WTaC2 (P4/mmm, No. 123) was studied in DFT (LDA) (remark: doubtful: it includes the strain energy of another functional's geometry), where its enthalpy of mixing ΔH_mix from the Fm-3m end members TaC and WC equals -3.618 meV atom⁻¹.